Formula & System & Method & Remark & Areal density of Hf(film)–Ru(electrode) contacts [per nm²] & Minimum Hf(film)–Ru(electrode) interatomic distance d_min [Å] & avg. contact length, film Hf to electrode Ru [Å] \\
\hline
ferroelectric Pca2_1 Hf0.5Zr0.5O2(111) film sandwiched between Ru(0001) electrodes under short-circuit conditions & 6 cation planes thick, ordered alloy, hcp Ru strained to fit the film, abrupt single-domain model, polarization counted from cubic fluorite, with 1/2 O added and 1/2 H added for each outermost cation at its top interface, polarized toward the top interface, at the interface that the polarization points away from & r2SCAN+rVV10 & not checked against measurements; the film became distorted at an interface & 15.5 & 3.01 & 3.44 \\